baddeleyite-type TiO2 with 6 Zr for Ti in 8 formula units, one quasi-random cell, stress-free
functional: r2SCAN+rVV10
remark: not checked against measurements; these methods wrongly put other TiO2 phases below rutile; the baddeleyite-type cell's phonons weren't tested
energy relative to the rutile phase: -134.6 meV per formula unit

elementary step CH3NCNCH2* + * → CH3NCN* + CH2* on Si-terminated CoSi2(111)
functional: r2SCAN+rVV10//rev-vdW-DF2
remark: the same calculation in rev-vdW-DF2 missed its lab check
activation barrier from the adsorbed reactant: 0.96 eV

wurtzite AlN in P63mc, Zn on Al's site, charge -1, atom: Al with 4 N at 1.84 to 1.91 Å, 3.1 Å from the defect
functional: r2SCAN meta-GGA
Bader charge of Al (ground state): 2.41 e
change in the Bader charge of Al (from the perfect crystal): 0.00 e

gas-phase dissociation W(tBu)Cl5 → WCl5 + tBu
functional: r2SCAN-D4//ωB97X-D3(BJ)
remark: not checked against measurements
bond dissociation energy at 0 K: 0.52 eV